With HSE06 (relaxed in HSE06), we obtain for oxygen vacancy in amorphous indium–aluminum–zinc oxide (In:Al:Zn atomic ratio 3:1:2) (electron chemical potential at the CBM, 21 sampled sites that can bind excess electrons) (remark: a learned potential made the glass; not checked against measurements) a fraction of sites with stable charge state +2 of 67 % and a fraction of sites with stable charge state 0 of 33 %.

Calculations on an O vacancy in amorphous Ga-Zn oxide (Ga:Zn = 5:1) (32 sampled sites that can trap electrons, Fermi level at the conduction band minimum) with HSE06 (relaxed in HSE06) (remark: a learned potential made the glass; not checked against measurements) yield a fraction of sites with stable charge state +2 of 6 %.